Q: What does HSE give for lithium strontium copper fluoride (LiSrCuF6) (P312)?
A: The largest spin moment on one atom is 1.313 μB.

Task: estimate the SCAN+rVV10 result for rubidium ruthenium oxide (Rb4RuO4) (C2/m) (strained +3.38% in shear between [100] and [010]).
Answer: largest spin moment on one atom 1.326 μB

Task: estimate the GGA-PBEsol result for Fr2MnI2Cl4 (I4/mmm) (ε_biax = +1% in the (001) plane, all other strains zero).
Answer: largest spin moment on one atom 2.913 μB, energy relative to the unstrained cell 0.675 meV/atom and mean in-plane stress, positive in tension 0.327 GPa

When V2O3 (R-3c) is measured, the ordered moment is 1.2 μB (for V).
Q: What does PBEsol+SOC give for corundum-type vanadium sesquioxide (R-3c)?
A: The largest spin moment on one atom is 1.147 μB and the largest orbital moment on one atom, in size is 0.029 μB.

Q: What does r²SCAN+D3(BJ) give for VB2F8 (C2/m)?
A: The largest spin moment on one atom is 2.453 μB.

Task: estimate the HSE result for manganese iron nitride (MnFe7N2) (I4/mmm).
Answer: largest spin moment on one atom 3.565 μB

Q: What does GGA-PBEsol give for Ce3Tl3Se2STe3 (Cm)?
A: The largest spin moment on one atom is 0.912 μB.

Task: estimate the TASK result for Cs2MoOI5 (I4mm) (remark: not the ground state).
Answer: largest spin moment on one atom 1.020 μB